Simulation summary

According to r²SCAN with semicore states, an O atom (bonded to 4 Ga at 1.95 to 2.10 Å) in amorphous Ga2O3 (a-Ga2O3) (non-defective cell, melt-quench realization 7) (remark: such values missed their lab check; a learned potential made the glass) has a NQCC C_Q for ¹⁷O of 1.58 MHz.
At the r²SCAN with HSE06 band edges + a polaron self-interaction correction level, interstitial Zn in rhombohedral barium titanate (R3m) (remark: a lower state may be missing; the host's gap is unsure) shows a (1+/2+) level relative to the valence band maximum of 3.54 eV and a (1+/2+) level's depth below the conduction band minimum of 0.42 eV.
At the DD-PBE0 on HSE06 geometries level, Al on Hf's site next to La on Hf's site in monoclinic HfO2 (P21/c) (charge -1, spin 1/2, about C1 symmetry, nucleus: Al with 6 O at 1.85 to 2.22 Å, part of the defect, 1.87 Å from the atom with the most spin) (remark: this charge is never the stable one) shows a ²⁷Al C_Q of -4.33 MHz and an atomic spin population (Voronoi partitioning) of -0.004 electrons.
According to PBEsol ΔSCF on r²SCAN+rVV10 geometries, an O atom (bonded to C and Si, and to Ga of the surface; one of 2 alike) of intact adsorbed Si(OEt)4 on clean GaAs(110) (surface coverage 0.74 nm⁻²) (remark: its lab check passed, but had no case like this) has an O 1s core-level binding energy (CLBE, from the surface's pre-adsorption vacuum level, aligned to one measured peak) of 538.06 eV.
At the r²SCAN+rVV10 level, the etch step *GaCl2 + Cl2(g) → *GaCl2-Cl + Cl (on 1 N), where Cl is shared with Ga (Cl2 splitting its Cl-Cl bond; once the site has reacted with 2 Cl2) on clean GaN(10-10) surface (0.99 nm² surface cell) (remark: the reference surface relaxed to a lower form; the saddle covers only a later part of the step; the site starts with other ligands than the equation's) shows a change in outward dipole moment per cell from the initial surface to the transition state of -0.11 e Å.
At the rev-vdW-DF2 level, EtCp adsorbed on Ir(100) shows a minimum adsorbate–surface C–Ir distance of 2.14 angstrom and a maximum C–C bond distance in the adsorbate of 1.54 angstrom.
According to DD-PBE0 on HSE06 geometries, Be on B's site next to a vacancy of N in h-BN (P63/mmc) (at the measured lattice, charge +1, spin 1/2, about Cs symmetry, nucleus: N with 3 B at 1.38 to 1.48 Å, 1.38 Å from the atom with the most spin, mean of 2 alike, the lower in isotropic coupling's size of 2 such) (remark: this charge is never the stable one) has an a_iso(¹⁴N) of 4.53 MHz, a dipolar hyperfine coupling T of ¹⁴N (A∥ = A_iso + 2T) of 1.66 MHz, a ¹⁴N quadrupole coupling constant e²qQ/h of 0.69 MHz and an atomic spin population (Voronoi partitioning) of 0.015 electrons.
At the DFT-HSE06 level, interstitial O in amorphous In-Ga-Zn oxide (In:Ga:Zn = 4:2:3) (at a site where it rests at charge 0 as a peroxide ion, with O bonded to In at 2.14 Å, In at 2.25 Å, In at 2.34 Å, and O bonded to In at 2.15 Å) (remark: a learned potential made the glass; not checked against measurements, and a related check on crystals missed; one site in one model; includes a lasting rearrangement of the glass) shows a (2−/0) level relative to the valence band maximum of 1.57 eV.
According to DFT-PBEsol, Al_6 cluster on monolayer MoSe2 (without surface reaction) (remark: the same calculation in r2SCAN+rVV10 missed its lab check) has an energy of the non-flat (heaped or upright) geometry referenced to the flat-lying geometry of -1.15 eV.
According to rev-vdW-DF2//r²SCAN+rVV10, the reaction HCl(g) → Cl(surface) + 1/2 H2(g) on Cl/Ru(10-10) with 2.2 Cl atoms nm⁻² adsorbed on the originally clean surface (0.92 nm² surface cell) (remark: r2SCAN+rVV10 missed its lab check; its electronic state is in doubt; r2SCAN+rVV10's magnetism here may be an artefact) has a mean differential reaction energy over the range from zero to this coverage of -1.77 eV.
According to r²SCAN+rVV10, perovskite CaTiO3 with 6 Ca replaced by Ba and 6 Ti by Zr in a supercell of 8 formula units (single SQS, zero stress, space group P1) (remark: not checked against measurements) has a normalised weight w_O at the valence band edge of 0.98, a normalised weight w_Ti at the conduction band edge of 0.61, a normalised weight w_Zr at the conduction band edge of 0.28 and a normalised weight w_O at the conduction band edge of 0.06.
According to r²SCAN+rVV10, polar orthorhombic (Pca21) Hf0.5Zr0.5O2 with Ba on 3.12% of the cation sites and compensating vacancies on 1.56% of the O sites ((001) film at +3% biaxial strain, one quasi-random Zr16Hf15BaO63 cell) has a Ba effective coordination number of 7.0 and an average bond length l_av of Hf of 2.133 angstrom.
At the r²SCAN+rVV10 level, the reaction P-O + CH3OH → P-OCH3 + H-O of one molecule with one P-O bond in phosphorus-doped oxide (PSG) with 1 P per 8 Si (Si32P4O74 cell) (at the saddle point for cleavage of one representative 1.56 Å bond between the attacked P, bound to 4 O, and the leaving O, bridging 1 P and 1 Si at 124°) (remark: the glass is a bond-switching model; the highest of 2 saddles; the H passes by way of another atom; a higher saddle may lie on the way) shows a net Bader charge of the phosphorus atom under attack of 3.74 e, an atoms-in-molecules (AIM) net charge of the leaving oxygen of -1.58 e, an atoms-in-molecules (AIM) net charge of the molecule's oxygen of -1.28 e and a Bader charge q(H) of the transferred atom of 0.65 e.
At the r²SCAN on HSE06 geometries level, a Nb substitutional on Zr in monoclinic zirconia (P21/c) (charge 0, spin 1/2, about C1 symmetry, nucleus: O with 1 Nb at 2.13 Å and 3 Zr at 2.16 to 2.27 Å, 2.13 Å from the atom with the most spin) shows an atomic spin population (Voronoi partitioning) of 0.025 electrons.
At the DFT-r2SCAN level, the F–Si complex (F_O–Si_La) in hexagonal lanthanum oxide (P-3m1) (charge +2, at a 6-fold site of O, Cs symmetry, local vibrational mode: the 3rd highest of 4, mostly of atoms other than the defect's Si and F) (remark: its lab check passed, but had no case like this) shows a harmonic frequency ω of 795 cm⁻¹, a harmonic frequency calculated in the 70-atom host supercell with one k-point of 797 cm⁻¹, a harmonic frequency with the defect's ²⁸Si replaced by ³⁰Si of 794 cm⁻¹ and a harmonic wavenumber after ¹⁶O → ¹⁸O isotopic substitution of one oxygen atom 1.68 Å from the defect's silicon of 784 cm⁻¹.
At the level of a collision-limit estimate on ωB97M-V//PBE0-D3(BJ), the gas-phase reaction LaCp2(NiPr2) → LaCp2 + NiPr2 (remark: not checked against measurements) shows a log10 of an upper bound on the high-pressure rate constant in s⁻¹ at 200 °C of -18.9, a log10 of an upper bound on the high-pressure rate constant in s⁻¹ at 300 °C of -11.9 and a log10 of an upper bound on the high-pressure rate constant in s⁻¹ at 400 °C of -7.0.
According to DFT-r2SCAN, Al0.75Sc0.25N in the zinc blende structure with silicon occupying 8.33% of the cation sites and carbon 8.33% of the anion sites (zero stress, one Al32Sc12Si4C4N44 special quasirandom structure (SQS)) (remark: not checked against measurements) has a lattice parameter a of 4.495 angstrom.
At the r²SCAN+rVV10 level, an O vacancy near the interface of amorphous SiO2 on monolayer MoS2 (7.3 Å deep in the a-SiO2 layer measured from interface 2, bonded to 2 Si) (remark: one site in one model; one charge is only metastable; the same calculation in HSE06 missed its lab check) shows an energy separation from the monolayer MoS2 VBM up to the (+1/0) transition level of -1.27 eV.
According to HSE06 ΔSCF on r²SCAN geometries, Ga on Ge's site next to S on Ge's site in diamond-cubic Ge (Fd-3m) (at the measured lattice, charge +1, atom: S with 3 Ge at 2.48 to 2.49 Å and 1 Ga at 2.60 Å, part of the defect) (remark: such values missed their lab check, which had only other elements; one k-point can split like atoms by about 0.3 eV) has a S 2p core-level binding energy shift relative to substitutional S on the Ge site in charge state 0 of 0.86 eV.
At the PW6B95-D3(BJ)//ωB97X-D3(BJ) level, the reactant complex of the gas-phase abstraction TaH3Cp2 + O → TaH2Cp2 + OH (2S+1 = 3) (remark: not checked against measurements; strong spin-orbit coupling is left out) shows an enthalpy at 298 K with respect to the infinitely separated reactants of -48.2 kJ mol⁻¹.
At the RPBE on rescaled r²SCAN geometries level, the bound vacancy–bromine pair in W (tungsten) (Pm-3n) (most stable inequivalent W site, Br coordinated by 10 W, vacancy formation included, μ_Br from Br2 gas) (remark: not checked against measurements) shows a dissolution energy neglecting zero-point vibrations of 5.17 eV and a heat of solution with the ZPE correction calculated in r2SCAN of 5.19 eV.
According to DFT-r2SCAN, the N–vacancy complex (N_Se–V_Se) in 2H-tungsten diselenide (2H polytype, at the measured lattice, charge 0, C1 but nearly C3v symmetry, local vibrational mode: the highest of 3, mainly a stretch of W-N) has a fraction of the mode's kinetic energy localized on the defect's N atom of 0.96, a kinetic energy fraction of the mode localized on a W neighbor at 1.94 Å from the defect N of 0.03 and an angle of the mode eigenvector to the crystallographic c axis at the defect's nitrogen atom of 87 deg.
At the r²SCAN molecular dynamics level, one impact of a neutral 50 eV Ar atom on pristine amorphous Al2O3 surface (incident at 90° to the surface plane, undeflected path 0.83 Å from O and 1.21 Å from Al, respectively 1.5 and 1.9 Å beneath the highest host atom, depth positive below that atom, target temperature 0 K) (remark: one trajectory, not a mean; a learned potential made the glass) shows a lattice kinetic energy of the slab at time 0.8 fs of 0.00 eV, a lattice kinetic energy of the slab at time 5 fs of 0.00 eV, a lattice kinetic energy of the slab at time 9.2 fs of 0.04 eV, a lattice kinetic energy of the slab at time 13.5 fs of 1.30 eV, a lattice kinetic energy of the slab at time 17.1 fs of 7.44 eV and a lattice kinetic energy of the slab at time 19.1 fs of 11.92 eV.
According to DFT-r2SCAN, diffusion of the pair of substitutional Ge and a vacancy on Al sites along the coincidence interface of Al3Sc(111) with O-terminated α-quartz SiO2(0001) (lattices matched 3:4 by surface cells, in-plane rotation 30°, SiO2 lattice strained to fit by 1.7% and 1.7%) (remark: this method missed its lab check; an idealized interface; a lower structure may exist) has a segregation energy referenced to the identical defect in bulk Al3Sc (negative values favor segregation) of -2.21 eV.